crystal & symmetry & method & net spin moment [μB per atom] \\
\hline
K₂PbNi₂(CN)₄ & Fmm2 & r2SCAN & 0.00 \\
LuIrIn5 & P4/mmm & PBE & 0.00 \\
Na2AgHgF7 & Imma & HSE06 & 0.00 \\
V₂O₅ (vanadium(V) oxide) & Cmcm & r²SCAN+rVV10 & 0.00 \\
Cs₂In₃Br₉ & P3̄m1 & r²SCAN+rVV10 & 0.00 \\
PbLuAuSe₃ & Cmc2₁ & rev-vdW-DF2 & 0.00 \\
KCuF₄ & Cmc2₁ & r2SCAN & 0.00 \\
LiVF₃ & Fdd2 & r²SCAN+rVV10 & 0.00 \\
Rb2NaMnCl6 & P21/c & r²SCAN+U & 0.40 \\
NaYS₂ (sodium yttrium sulfide) & R3̄m & r²SCANh & 0.00 \\
CeTi₂N₄ & Cmcm & PBE & 0.00 \\
MgSc₂O₄ & Fd3̄m & r2SCAN & 0.00 \\
MnSbSe₂Br & Pnma & r²SCAN+rVV10 & 0.00 \\
Y3FeC2 & Pmmm & r2SCAN & 0.00 \\
Ra₃CoO₅ & R3c & r²SCAN+U & 0.00 \\
LaO(OH) (lanthanum oxyhydroxide) & P2₁ & r²SCAN+rVV10 & 0.00 \\
BaB₂O₂F₄ & C2 & PBE & 0.00 \\
Ba₃Al₇ & Cmcm & r2SCAN & 0.00 \\
RaAl₂Se₄ & P2/m & HSEsol & 0.00 \\
Ta₂Ni₂BP & P2₁/m & PBE & 0.00 \\
LuFe₄Hf₃O₁₂ & P1 & r²SCAN+U & 0.00 \\
Rb2Ga4O7 & P-1 & r2SCAN & 0.00 \\
Ni₂BrCl₃ & R3̄m & r²SCAN+U & 0.67 \\
CuInSe2 & P41212 & r2SCAN & 0.00 \\